DFT results

With r2SCAN, we obtain for a substitutional phosphorus impurity at the silicon site neighboring a carbon vacancy (P_Si–V_C) in 4H-carborundum a binding energy (positive if they attract) (P_Si(+1) + v_C(+2) → P_Si–v_C(+3)) of -0.88 eV, a binding energy (positive if they attract) (P_Si(+1) + v_C(+1) → P_Si–v_C(+2)) of 0.16 eV, a binding energy (positive if they attract) (P_Si(+1) + v_C(0) → P_Si–v_C(+1)) of 1.01 eV, a binding energy (positive if they attract) (P_Si(+1) + v_C(-1) → P_Si–v_C(0)) of 1.57 eV and a binding energy (positive if they attract) (P_Si(+1) + v_C(-2) → P_Si–v_C(-1)) of 1.90 eV.

With HSE06, we obtain for Ti on Hf's site next to interstitial H in HfO2 [Pca21] a binding energy (positive if they attract) (Fermi level at mid-gap) of 0.20 eV and a binding energy (positive if they attract) (between neutral defects) of 2.30 eV.

Calculations on a substitutional silicon impurity at the zirconium site neighboring a substitutional yttrium impurity at the zirconium site (Si_Zr–Y_Zr) in baddeleyite (zirconium(IV) oxide) with HSE06 (remark: some electrons of Si_Zr–Y_Zr(-3) may be the host's own; some electrons of Si_Zr(-2) may be the host's own) yield a binding energy (positive if they attract) (Si_Zr(-2) + Y_Zr(-1) → Si_Zr–Y_Zr(-3)) of -0.13 eV.

Calculations on a substitutional boron impurity at the silicon site neighboring a substitutional zirconium impurity at the silicon site (B_Si–Zr_Si) in low quartz (silicon(IV) oxide) with HSE06 yield a binding energy (positive if they attract) (Fermi level at mid-gap) of 0.31 eV, a binding energy (positive if they attract) (Fermi level at the conduction band's bottom) of 0.03 eV and a binding energy (positive if they attract) (between neutral defects) of 0.48 eV.